Calculated properties

Sb2S3 (space group C2/m), two-dimensional crystal, 2 layers / HSE03 / VBM depth below vacuum: 6.2 eV
Ge5HfN8 (space group I-4), gallium dopant on a germanium site (site 2 of 2), 1 in 10 / DFT-PBEsol (remark: doubtful) / net spin magnetic moment per cell: 1 μ_B
Y3Au2 (space group P4/mbm) / DFT-PBEsol / density of electronic states g(E) within roughly 0.4 eV on either side of the Fermi level: 1.080 states/eV per atom
molybdenum iron boride MoFe2B4 (space group Immm), (001) face, 6.3 Å film / DFT-PBEsol / magnetization M: 0.5 Bohr magnetons per atom
Mg3ZnTe4 (space group P-43m), Hg substituting for Mg, 1 in 12 / DFT-PBE / theoretical widest DOS gap near the Fermi level EF: 1.575 eV / theoretical energy gap between occupied and unoccupied states: 1.575 eV
monoclinic AlGaO3, neutral oxygen monovacancy (next to 1 Al and 3 Ga), 30-atom cell, from the pure elements / PBE+D3 (remark: doubtful: it includes the strain energy of another functional's geometry) / defect formation energy: 5.8 eV
magnesium tin oxide MgSnO3 (space group R32) / DFT-PBEsol (remark: doubtful: it includes the strain energy of another functional's geometry) / formation energy from the elements: -2.2 eV atom⁻¹
tin silicide SnSi2 (space group Imma), (110) face, 9.7 Å film, hydrogen-capped / DFT-PBE / surface energy γ relative to the bulk crystal and gas-phase H2: 0.130 J m-2
PtSeTe (space group P3m1), two-dimensional crystal, 3 layers / PBE+D3(BJ) / density of electronic states g(E) within roughly 0.2 eV on either side of the Fermi level: 0.300 states/eV per atom
erlichmanite (OsS2), (001) face, 11.3 Å film / DFT-PBE / theoretical band gap: 0.4 eV; vs experimental value: bulk OsS2 (Pa-3): optical gap 2.0 eV (300 K, direct)
CsICl2 (space group R-3m) / DFT-r2SCAN / theoretical direct gap Eg,dir: 2.807 eV
manganese iron antimonide MnFeSb (space group P-62m) / DFT-r2SCAN / crystal density: 7.913 g/cm^3 / average distance from each atom to its closest neighbor: 2.622 Å / a-axis length: 7.052 Å / lattice parameter c: 3.399 Å / average distance d_avg from Sb to the 9 nearest atoms: 2.681 Å
diamond cubic Si (space group Fd-3m) / DFT-r2SCAN / theoretical widest DOS gap near the Fermi level EF: 0.783 eV / theoretical energy gap between occupied and unoccupied states: 0.783 eV; vs experimental value: band gap 1.17 eV (indirect)
PtPdGeSi (space group Pmn21), neutral Pt-on-Ge antisite, 32-atom cell, from the pure elements / DFT-PBEsol / defect formation energy: 0.5 eV
thortveitite-type Cd2As2O7, (110) face, 5.6 Å film / PBE+D3 / electron affinity χ: 5.6 eV
brookite (TiO2), (010) face, 13.8 Å film / DFT-PBE / VBM depth below vacuum: 7.8 eV; vs experimental value: TiO2 (anatase, I41/amd): ionisation energy 7.3 eV (valence band maximum relative to vacuum)
Bi4Sb2Te2S7, sheet / vdW-DF-C09 (remark: doubtful: it includes the strain energy of another functional's geometry) / enthalpy of mixing from the two-dimensional end members Bi4Sb2Te9 and Bi4Sb2S9 of the same structure type: 60.47 meV per atom
ordered SnS1.5Se0.5 (space group Pm), two-dimensional crystal, 2 layers / PBE+D3(BJ) / hole effective mass mh* harmonically averaged over directions: 0.468 m₀
TaTiGeSi3 (space group C2) / MACE-MPA-0 (machine-learned potential) / GH: 121.6 GPa / Hill Young's modulus EH: 298.5 GPa
scandium indium nitride Sc2InN3 (space group Immm) / PET-OMat-S (machine-learned potential) / bulk elastic modulus: 179 GPa
indium gallium selenide In2GaSe3 (space group P1), two-dimensional crystal, 2 layers / r2SCAN+D3(BJ) / average distance from each atom to its closest neighbor: 2.512 Å / height difference Δz between the highest and lowest atoms: 13.47 Å / avg. interlayer spacing: 8.329 Å
hafnium zirconium molybdenum carbide HfZr2MoC4 (space group Cm) / PET-OMAD-S (machine-learned potential) / bulk elastic modulus: 242 GPa
Nb3Ga2 (space group P4/mbm), (100) surface, 10.4 Å film / PET-OMat-S (machine-learned potential) / surface formation energy: 2.4 J m-2
trigonal Se (space group P3121), neutral Li interstitial, 27-atom cell / DFT-PBE / greatest distance moved by any host atom: 0.340 Å